First-principles data

[LDA] OsTaLi2O6 (R3), under biaxial strain of +2.4% in the (0001) plane: net magnetization = 0.14 Bohr magnetons per atom